Within r²SCAN, hexagonal PdRhAs [P-62m, #189] is found to have an elastic constant (C11) of 266 GPa, an elastic constant (C12) of 184 GPa, an elastic constant (C13) of 152 GPa, an elastic constant (C33) of 224 GPa and an elastic constant (C44) of 78.1 GPa.

tetragonal GaRu4Sc3 [P4/mmm, #123] was studied in r²SCAN, where its shear modulus equals 68.5 GPa, its Young's modulus equals 180 GPa, its Poisson ratio equals 0.32, its density equals 8.10 g/cm³, its hydrostatic bulk modulus equals 163 GPa and its universal anisotropy index equals 0.11.